First-principles data

## MgHgTe2 (No. 115), H_i (q = 0), supercell size: 32 atoms
DFT-r2SCAN results
max. displacement of host atoms: 0.603 Å

## Sc2Ge (No. 129)
MACE-MPA-0 (machine-learned potential) results
polycrystalline shear modulus in the Voigt-Reuss-Hill approximation: 46.51 GPa
Young's modulus E in the Hill approximation: 114.5 GPa
elastic constant C11: 113.5 GPa
elastic constant C12: 54.78 GPa
elastic constant C13: 35.71 GPa
elastic constant C33: 162.8 GPa

## HfSnS4 (No. 15), isolated sheet, 1 ML
HSE06+D3 results
mean distance to the closest neighbouring atom: 2.518 Å
thickness d from the bottommost to the topmost atom: 2.914 Å
unit cell dimension a: 6.289 Å
b: 7.324 Å

## InSiTe3 (No. 162), Mg_In, 1 in every 6 substituted
r2SCAN+D3(BJ) results
unit cell dimension a: 7.045 Å
unit-cell parameter c: 7.219 Å
mean distance between the dopant and its 6 nearest neighbours: 2.980 Å
atomic volume change ΔΩ/Ω_0: -1.071 %

## Mg2Zn5O7 (No. 44)
DFT (LDA) results
calculated largest gap near E_F: 1.021 eV
calculated HOMO-LUMO gap: 1.021 eV

## SrMgIrO6 (No. 149), (11-20) surface, 10.4-Å-thick slab
DFT-r2SCAN results
mean distance to the closest neighbouring atom: 1.888 Å
film thickness measured between the outermost atomic centers: 11.35 Å
shortest interatomic distance: 1.479 Å

## dinickel silicide (No. 189), (10-10) surface, 5.5-Å-thick slab
DFT-HSE06 results
DOS near E_F (about ±0.2 eV): 0.318 states/eV per atom

## Tl2BiAsTe4 (No. 10), Sn_As, 1 in every 4 substituted
DFT-r2SCAN results
substitution energy: -0.69 eV

## Ag6Cu (R-3), neutral Ne interstitial, 28-atom cell
DFT-PBEsol results
DOS near E_F (about ±0.4 eV): 0.260 states/eV per atom

## YFeIrSi2 (No. 119), (100) surface, 8.0-Å-thick slab
N12 results
remark: doubtful: it includes the strain energy of another functional's geometry
surface formation energy: 2.61 J/m^2

## Sr2CaPt7Si2 (No. 12), V_Sr (q = 0), supercell size: 36 atoms
DFT-r2SCAN results
DOS near E_F (about ±0.4 eV): 0.322 states/eV per atom

## Ba4Pt8As3P (No. 21)
DFT-HSE06 results
V/N: 27.4 Å³ per atom

## Mg2Cd2ZnS5 (Cm)
DFT-r2SCAN results
electron effective mass m*: 0.23 m_e

## Mn4Co8ZnIn3 (Pm-3m)
DFT-r2SCAN results
remark: doubtful
enthalpy of formation: 0.01 eV/atom

## Zr3Ta2AlC2 (No. 156), V_Zr (q = 0) (site 3 of 3), 32-atom supercell, referenced to the pure elements
r2SCAN+rVV10+SOC results
E_f: 4.68 eV

## Ca5As4P4 (No. 12), (010) surface, 12.1-Å-thick slab
DFT-HSE06 results
electron affinity: 2.12 eV

## chromium sulfide chloride (No. 156)
rVV10 results
V/N: 19.8 Å³ per atom

## Y2NiAs2 (No. 194)
DFT-r2SCAN results
unit cell dimension a: 4.079 Å
unit-cell parameter c: 14.32 Å
ρ: 6.218 g/cc
mean distance to the closest neighbouring atom: 2.678 Å
shortest interatomic distance: 2.355 Å

## HgB2SnO6 (No. 148)
SevenNet-l3i5 (machine-learned potential) results
polycrystalline shear modulus in the Voigt-Reuss-Hill approximation: 29.12 GPa
Young's modulus E in the Hill approximation: 80.84 GPa
elastic constant C11: 229.7 GPa
elastic constant C12: 116.0 GPa
elastic constant C13: 84.35 GPa
elastic constant C33: 126.1 GPa

## YHf2Rh3 (No. 123)
DFT-r2SCAN results
unit cell dimension a: 3.236 Å
unit-cell parameter c: 10.45 Å
ρ: 11.45 g/cc
mean distance to the closest neighbouring atom: 2.797 Å
average distance from Hf to its 8 nearest neighbors: 2.774 Å

## PtCu6 (I4/mmm)
PET-OMat-S (machine-learned potential) results
remark: without LO-TO splitting
highest optical phonon frequency at Γ: 244 cm⁻¹

## TiMnRhGe (No. 216), (110) surface, 6.3-Å-thick slab
BEEF-vdW results
magnetic moment per atom: 0.46 μB per atom

## alpha-Sr2VO4 (I4/mmm), Na substituting for V, 1 in 5
DFT-PBEsol results
remark: doubtful
substitution energy: 3.26 eV

## NbW4S10 (Cm)
r2SCAN+D3(BJ) results
enthalpy of formation: -1.06 eV/atom

## Cd3STe2 (P3m1), (11-20) surface, 11.1 Å film
DFT-r2SCAN results
surface formation energy: 0.24 J/m^2

## Nb7Ru6B8 (P6/m), Ga substituting for B (6-fold site), 1 in 16
DFT-HSE06 results
substitution energy: 1.75 eV

## skippenite (Bi2Se2Te) (R-3m), Al substituting for Bi, 1 in 14
PET-OMAD-S (machine-learned potential) results
remark: doubtful: it includes the strain energy of another functional's geometry
substitution energy: -0.50 eV

## Cd2HgTe3 (No. 8), V_Te (q = 0) (site 1 of 6), supercell size: 36 atoms
DFT-HSE06 results
calculated largest gap near E_F: 1.357 eV
calculated HOMO-LUMO gap: 1.357 eV

## Pt6Ni5Zn (No. 71)
DFT-r2SCAN results
remark: doubtful
V/N: 13.3 Å³ per atom

## anatase titania (No. 141), Au_Ti, 1 in every 10 substituted
MACE-MPA-0 (machine-learned potential) results
substitution energy: 10.60 eV

## CoPt2O6 (P-31m)
DFT-PBEsol results
K_0: 151 GPa

## Ba4GaGe7 (No. 187)
MACE-MPA-0 (machine-learned potential) results
remark: doubtful: the cell and its end members may not have kept one structure
mixing energy relative to BaGa2 and BaGe2 in the P6/mmm structure: -8.197 meV per atom